* thermal ALD of Al3Ta on Al-terminated Al3Ta(110) from Ta(N(CH3)2)5, then AlH3(N(CH3)3), doses: 10 Pa for 2 s then 100 Pa for 10 s, with 5 s purges: a mean-field microkinetic model on rev-vdW-DF2 (worse than guessing on published processes) (remark: this model missed its lab check; the model has no sink for the precursor's carbon, so any that stays limits growth; saturation is unsure, as dense layers rebuild the surface; no growth of Al3Ta, with solid AlN favoured; that may be false, as this functional puts deposition too far uphill; the co-reactant alone keeps depositing its own metal; not yet steady) net growth per cycle (GPC) of Al at 100 °C 0.65 atoms/nm², net growth per cycle (GPC) of Ta at 100 °C 0.00 atoms/nm²
* thermal ALD of Al3Ti on Al-terminated Al3Ti(110) from TiCpCl3, then AlCl3, then H2, doses: 10 Pa for 2 s then 100 Pa for 10 s then 100 Pa for 10 s, with 5 s purges: a mean-field microkinetic model on rev-vdW-DF2 (worse than guessing on published processes) (remark: this model missed its lab check; the model has no sink for the precursor's carbon, so any that stays limits growth; no growth of Al3Ti; that may be false, as this functional puts deposition too far uphill) net growth per cycle (GPC) of Al at 100 °C 0.00 atoms/nm², net growth per cycle (GPC) of Ti at 100 °C 0.00 atoms/nm²